Simulation summary

## strontium hexafluorosilicate (No. 148)
DFT-r2SCAN results
C15: 17.5 GPa

## intermetallic VCrRuAl (No. 216)
DFT-r2SCAN results
C11: 305 GPa
C12: 125 GPa
C44: 134 GPa

## Ni2SnTe3 (nickel tin telluride) (No. 164)
r²SCAN+rVV10 results
C11: 112 GPa
C12: 36.3 GPa
C13: 35.8 GPa
C33: 61.3 GPa
C44: 20.2 GPa
C14: 10.5 GPa

## La2Ru2Sn2N (C2/m)
DFT-r2SCAN results
C46: 5.3 GPa

## Sr3Al2Si2 (strontium aluminum silicide) (No. 71)
DFT-r2SCAN results
C44: 29.2 GPa
C55: 30.3 GPa
C66: 36.5 GPa

## intermetallic Ba2AgZn4In3 (No. 115)
DFT-r2SCAN results
C11: 83.7 GPa
C12: 16.9 GPa
C13: 38.4 GPa
C33: 67.3 GPa
C44: 20.1 GPa
C66: 16.0 GPa

## intermetallic Ca2Ga2Al (No. 12)
DFT-r2SCAN results
C46: 6.0 GPa

## gallium phosphate (No. 4)
DFT-r2SCAN results
C11: 46.0 GPa
C12: -4.9 GPa
C13: 13.4 GPa
C22: 56.0 GPa
C23: 18.7 GPa
C33: 59.4 GPa

## Mg3Pd2Si (magnesium palladium silicide) (No. 12)
DFT-r2SCAN results
C44: 45.0 GPa
C55: 10.5 GPa
C66: 31.0 GPa
C15: 15.3 GPa
C25: -2.5 GPa
C35: 7.2 GPa

## Sr2AuP (Fm-3m)
r²SCAN+rVV10 results
C11: 114 GPa
C12: 20.4 GPa
C44: 23.5 GPa

## maricite-type VMnAgO4
r²SCAN+U results
C11: 157 GPa
C12: 69.3 GPa
C13: 83.9 GPa
C22: 148 GPa
C23: 79.6 GPa
C33: 167 GPa

## intermetallic Zr2CoNi (No. 2)
DFT-r2SCAN results
C44: 29.6 GPa
C55: 33.5 GPa
C66: 38.7 GPa
C14: -1.6 GPa
C15: 2.0 GPa
C16: 1.4 GPa